We ran AM05 on NiAs-type barium monoxide (space group P63/mmc, No. 194) (ε_biax = +1% in the (10-10) plane) and found that its lowest zone-centre optic mode frequency (negative when imaginary) is 79.23 cm-1. When LaAl2Si2 (space group P-3m1) (+3% biaxial strain in the (0001) plane) is calculated with HSE06, the lowest zone-centre optic mode frequency (negative when imaginary) is 132.2 cm-1. When InAl2N3 (space group I-4m2, No. 119) (ε_biax = -0.5% in the (001) plane) is calculated with PBEsol, the lowest zone-centre optic mode frequency (negative when imaginary) is 154.0 cm-1, the orientationally averaged electronic relative permittivity ε_r,∞ is 5.643 and the directionally averaged long-wavelength refractive index is 2.375. When LuPdCuSn (space group F-43m, No. 216) (lattice parameters set to ScPdCuSn values) is calculated with HSE12s, the lowest zone-centre optic mode frequency (negative when imaginary) is 116.8 cm-1. We ran rigid-ion Morse (force field) on MgNiO2 (space group I41/amd, No. 141) (ε_biax = -1% in the (001) plane) (remark: not the ground state) and found that its lowest zone-centre optic mode frequency (negative when imaginary) is 193.2 cm-1. We ran r2SCAN on SrCO3 (space group R3m) and found that its lowest zone-centre optic mode frequency (negative when imaginary) is 138.7 cm-1. When Sr2CuInO3Te (space group P4/nmm, No. 129) is calculated with r2SCAN, the lowest zone-centre optic mode frequency (negative when imaginary) is -67.32 cm-1. We ran MACE-MPA-0 (machine-learned potential) on Sc3ZnAl2 (space group P4/mmm, No. 123) (ε_biax = -1.5% in the (110) plane) and found that its lowest zone-centre optic mode frequency (negative when imaginary) is 115.2 cm-1. We ran BEEF-vdW on YLaInSn (space group F-43m, No. 216) and found that its lowest zone-centre optic mode frequency (negative when imaginary) is 103.5 cm-1. When MgBeSi2As4 (space group I-4, No. 82) is calculated with r2SCAN, the lowest zone-centre optic mode frequency (negative when imaginary) is 99.50 cm-1. We ran PET-MAD-S 1.6 (machine-learned potential) on BaZn2SiGe (space group Imm2) and found that its lowest zone-centre optic mode frequency (negative when imaginary) is 40.76 cm-1. When Hg2Zn3S2Te3 (space group R3m, No. 160) (ε_biax = -0.5% in the (10-10) plane) is calculated with PBEsol, the lowest zone-centre optic mode frequency (negative when imaginary) is 18.49 cm-1. We ran PBEsol on D022-Mn3Ga and found that its lowest zone-centre optic mode frequency (negative when imaginary) is 164.8 cm-1. When Al2ZrO5 (space group Cmcm, No. 63) (+1% biaxial strain parallel to (001), zero out-of-plane strain) is calculated with r2SCAN, the lowest zone-centre optic mode frequency (negative when imaginary) is -76.20 cm-1, the orientationally averaged electronic relative permittivity ε_r,∞ is 3.445 and the directionally averaged long-wavelength refractive index is 1.856. We ran PBEsol on CaAl2Te4 (space group I422, No. 97) and found that its lowest zone-centre optic mode frequency (negative when imaginary) is 48.71 cm-1, its orientationally averaged electronic relative permittivity ε_r,∞ is 8.995, its average linear CTE at 300 K is 17.10 ppm/K, its CTE perpendicular to c at 300 K is 19.72 ppm/K, its linear thermal expansivity along c at 300 K is 11.86 ppm/K and its Grüneisen parameter at 300 K is 1.183. When Mg2HgZnTe4 (space group P-4m2) is calculated with r2SCAN, the lowest zone-centre optic mode frequency (negative when imaginary) is 23.71 cm-1, the direction-averaged lattice contribution to the thermal conductivity at 300 K is 1.909 W/(m K), the κ_L (⊥ c, 300 K) is 2.374 W/(m K), the lattice thermal conductivity κ_L along c at 300 K is 0.980 W/(m K) and the average κ_L at 300 K (isotopically pure) is 1.954 W/(m K). We ran PBEsol on CaPd2Sn (space group P4/mmm, No. 123) and found that its lowest zone-centre optic mode frequency (negative when imaginary) is 55.62 cm-1, its 300 K lattice-scattering resistivity in the basal plane is 18.28 μΩ cm, its phonon resistivity ρ_ph parallel to c at T = 300 K is 14.31 μΩ cm, its electron-phonon coupling constant λ is 0.448 and its electronic MFP λ_e (T = 300 K) is 9.627 nm. We ran PBEsol on Ta2CoIr3 (space group R-3m) and found that its lowest zone-centre optic mode frequency (negative when imaginary) is -110.0 cm-1. We ran r2SCAN on SrCaSbI (space group R3m, No. 160) and found that its lowest zone-centre optic mode frequency (negative when imaginary) is 49.48 cm-1, its direction-averaged lattice contribution to the thermal conductivity at 300 K is 0.854 W/(m K), its κ_L (⊥ c, 300 K) is 0.942 W/(m K), its lattice thermal conductivity κ_L along c at 300 K is 0.678 W/(m K) and its average κ_L at 300 K (isotopically pure) is 0.859 W/(m K). We ran HSE06 on Mg2Zn3S4Te (space group R3m) (-0.75% biaxial strain in the (0001) plane) and found that its lowest zone-centre optic mode frequency (negative when imaginary) is 29.91 cm-1. We ran PBEsol on RbCsSc2Se4 (space group P-6m2, No. 187) and found that its lowest zone-centre optic mode frequency (negative when imaginary) is 41.82 cm-1, its orientationally averaged electronic relative permittivity ε_r,∞ is 6.841, its directionally averaged long-wavelength refractive index is 2.616 and its n_e − n_o is -0.377. We ran PET-OMat-S (machine-learned potential) on Mn2AlB2 MAB phase (space group Cmmm) (+1% uniaxial strain along [100]) and found that its lowest zone-centre optic mode frequency (negative when imaginary) is 217.8 cm-1. When NiAgCu3 (space group R3m) is calculated with r2SCAN, the lowest zone-centre optic mode frequency (negative when imaginary) is 57.94 cm-1. We ran HISS+SOC on HgBe2S2Se (space group R3m, No. 160) and found that its lowest zone-centre optic mode frequency (negative when imaginary) is 50.34 cm-1.